According to r2SCAN, Au1 C2 Ga1 Ta4 (No. 187) has a carbon electric field gradient (Vzz) of 0.07 ×10²¹ V/m².
According to r2SCAN, Mn1 Pt5 Si1 (No. 123) has a silicon electric field gradient (Vzz) of 0.53 ×10²¹ V/m².